Computed values

Q: What does r²SCAN give for neutral aluminum on the titanium site in TiCo4Al3 (I4/mmm, tetragonal) (32-atom host supercell)?
A: The average outward displacement of the defect's nearest neighbors is -0.017 Å and the maximum atomic displacement in the host lattice is 0.023 Å.

Q: What does r²SCAN give for a neutral K vacancy in K2PtTe2 (C2/m) (35-atom cell)?
A: The average outward displacement of the defect's nearest neighbors is -0.034 Å and the maximum atomic displacement in the host lattice is 0.365 Å.

Task: estimate the r²SCAN result for a neutral gallium vacancy in Nb2Co2GaBi (I-42d, tetragonal) (24-atom host supercell).
Answer: average outward displacement of the defect's nearest neighbors 0.014 Å and maximum atomic displacement in the host lattice 0.134 Å

Task: estimate the r2SCAN+D3(BJ) result for a neutral bromine vacancy (1-fold site) in VS2N3Br2 (P-1, triclinic) (32-atom host supercell).
Answer: average outward displacement of the defect's nearest neighbors 0.426 Å and maximum atomic displacement in the host lattice 1.226 Å

Q: What does r²SCAN give for a neutral arsenic vacancy (site 4 of 8) in In7AlAs8 (R3m, rhombohedral) (48-atom host supercell)?
A: The average outward displacement of the defect's nearest neighbors is -0.340 Å and the maximum atomic displacement in the host lattice is 0.440 Å.

Q: What does r²SCAN give for neutral antimony on the palladium site (12-fold site) in Pd6Sb2P (P31m, trigonal) (27-atom host supercell)?
A: The average outward displacement of the defect's nearest neighbors is 0.040 Å and the maximum atomic displacement in the host lattice is 1.780 Å.

Q: What does r2SCAN+rVV10 give for a neutral gallium vacancy in Mn2Ga2S5 (P-3m1, trigonal) (36-atom host supercell) (remark: not the ground state)?
A: The average outward displacement of the defect's nearest neighbors is -0.120 Å and the maximum atomic displacement in the host lattice is 0.239 Å.

Q: What does r²SCAN give for a neutral oxygen vacancy in Al4CN2O (I-42m, tetragonal) (40-atom host supercell)?
A: The average outward displacement of the defect's nearest neighbors is -0.007 Å and the maximum atomic displacement in the host lattice is 0.031 Å.

Task: estimate the r²SCAN result for neutral boron on the phosphorus site (site 2 of 2) in B2NP (R3m, rhombohedral) (32-atom host supercell).
Answer: average outward displacement of the defect's nearest neighbors -0.132 Å and maximum atomic displacement in the host lattice 0.134 Å

Q: What does r²SCAN give for a neutral hafnium vacancy (site 2 of 2) in Hf4VC5 (I4/mmm, tetragonal) (50-atom host supercell)?
A: The average outward displacement of the defect's nearest neighbors is 0.112 Å and the maximum atomic displacement in the host lattice is 0.215 Å.

Task: estimate the r²SCAN result for a neutral Te vacancy in K2NaLiTe2 (P-4m2) (24-atom cell).
Answer: average outward displacement of the defect's nearest neighbors -0.095 Å and maximum atomic displacement in the host lattice 0.415 Å

Task: estimate the r²SCAN result for a neutral Te vacancy (site 1 of 2) in PbSn2Te3 (Immm) (30-atom cell).
Answer: average outward displacement of the defect's nearest neighbors -0.150 Å and maximum atomic displacement in the host lattice 0.383 Å

Task: estimate the r²SCAN result for a neutral In-on-Au antisite (next to 2 Au, 2 In and 4 Sb) in InAu2Sb (Pm) (32-atom cell).
Answer: average outward displacement of the defect's nearest neighbors 0.105 Å and maximum atomic displacement in the host lattice 0.167 Å

Q: What does r²SCAN give for neutral copper on the germanium site in Cu5Ge (C2/m, monoclinic) (36-atom host supercell)?
A: The average outward displacement of the defect's nearest neighbors is -0.022 Å and the maximum atomic displacement in the host lattice is 0.036 Å.

Task: estimate the r²SCAN result for a neutral nitrogen vacancy (site 2 of 2) in Sc10Ge4N3 (I4/mmm, tetragonal) (34-atom host supercell).
Answer: average outward displacement of the defect's nearest neighbors 0.038 Å and maximum atomic displacement in the host lattice 0.167 Å

Q: What does r²SCAN give for a neutral strontium vacancy in Sr2WAgO6 (C2/m, monoclinic) (30-atom host supercell)?
A: The average outward displacement of the defect's nearest neighbors is 0.230 Å and the maximum atomic displacement in the host lattice is 0.317 Å.

Q: What does PBEsol give for a neutral La vacancy in LaNbO4 (P2/c) (24-atom cell)?
A: The average outward displacement of the defect's nearest neighbors is 0.151 Å and the maximum atomic displacement in the host lattice is 0.298 Å.

Q: What does HSE06 give for a neutral oxygen vacancy (site 3 of 5) in Lu2AlNbO7 (Cm, monoclinic) (33-atom host supercell)?
A: The average outward displacement of the defect's nearest neighbors is -0.266 Å and the maximum atomic displacement in the host lattice is 0.356 Å.

Q: What does r²SCAN give for a neutral calcium vacancy in Ca2Pd3AuSi4 (P-4m2, tetragonal) (40-atom host supercell)?
A: The average outward displacement of the defect's nearest neighbors is -0.017 Å and the maximum atomic displacement in the host lattice is 0.034 Å.

Task: estimate the r²SCAN result for neutral indium on the aluminum site in In3AlSb4 (Pm, monoclinic) (32-atom host supercell).
Answer: average outward displacement of the defect's nearest neighbors 0.128 Å and maximum atomic displacement in the host lattice 0.130 Å

Task: estimate the r²SCAN result for neutral silver on the copper site in AgCuAsO4 (I-4, tetragonal) (28-atom host supercell).
Answer: average outward displacement of the defect's nearest neighbors 0.200 Å and maximum atomic displacement in the host lattice 0.217 Å

Q: What does HSE06 give for a neutral oxygen vacancy (site 5 of 5) in TaNbO5 (Cc, monoclinic) (28-atom host supercell)?
A: The average outward displacement of the defect's nearest neighbors is 0.743 Å and the maximum atomic displacement in the host lattice is 1.201 Å.

Q: What does r²SCAN give for neutral magnesium on the yttrium site in MgYSc2O (P4/mmm, tetragonal) (30-atom host supercell)?
A: The average outward displacement of the defect's nearest neighbors is -0.015 Å and the maximum atomic displacement in the host lattice is 0.037 Å.

Task: estimate the r²SCAN result for a neutral Ga vacancy (site 2 of 2) in LiAgGa2S4 (I-4) (32-atom cell).
Answer: average outward displacement of the defect's nearest neighbors 0.058 Å and maximum atomic displacement in the host lattice 0.147 Å

Task: estimate the r²SCAN result for neutral hafnium on the niobium site in HfTa4Nb2C7 (P-1, triclinic) (28-atom host supercell).
Answer: average outward displacement of the defect's nearest neighbors 0.014 Å and maximum atomic displacement in the host lattice 0.022 Å

Task: estimate the PBEsol result for a neutral thallium vacancy in CaTl2Br4 (P-1, triclinic) (35-atom host supercell).
Answer: average outward displacement of the defect's nearest neighbors 0.024 Å and maximum atomic displacement in the host lattice 0.438 Å

Task: estimate the r²SCAN result for a neutral oxygen vacancy (3-fold site) in KInW2O8 (P-3m1, trigonal) (36-atom host supercell).
Answer: average outward displacement of the defect's nearest neighbors -0.431 Å and maximum atomic displacement in the host lattice 0.921 Å

Task: estimate the r²SCAN result for a neutral Si vacancy (site 1 of 5) in GeSi5 (Cc) (72-atom cell) (remark: doubtful: a label or description may not fit the structure that was computed).
Answer: average outward displacement of the defect's nearest neighbors -0.589 Å and maximum atomic displacement in the host lattice 2.227 Å

Task: estimate the r²SCAN result for a neutral Ni-on-Pd antisite in VPdNi6 (P4/mmm) (32-atom cell) (remark: doubtful).
Answer: average outward displacement of the defect's nearest neighbors -0.057 Å and maximum atomic displacement in the host lattice 0.061 Å

Task: estimate the r²SCAN result for a neutral magnesium vacancy (5-fold site) in CaMg4Rh (Pmma, orthorhombic) (24-atom host supercell) (remark: doubtful: the result may have an error that comes from the set-up or the analysis).
Answer: average outward displacement of the defect's nearest neighbors 0.093 Å

Task: estimate the r²SCAN result for a neutral tin vacancy (site 1 of 6) in Sn6GeSi3 (R3m, rhombohedral) (30-atom host supercell) (remark: doubtful: a label or description may not fit the structure that was computed).
Answer: average outward displacement of the defect's nearest neighbors -0.811 Å

Task: estimate the r²SCAN result for a neutral selenium vacancy (site 2 of 2) in Sc2Se3 (C2/c, monoclinic) (30-atom host supercell).
Answer: average outward displacement of the defect's nearest neighbors 0.164 Å and maximum atomic displacement in the host lattice 0.237 Å